Computed values

We ran DFT (LDA) on the thorium nickel phosphide ThNi2P2 (P4/nmm) and found that its mean density of states in a window of roughly ±0.2 eV centred on EF is 0.457 states/eV per atom.

We ran DFT-PBE on orthorhombic S2Si and found that its mean high-frequency relative permittivity is 4.290 and its long-wavelength index of refraction (isotropic average) is 2.071.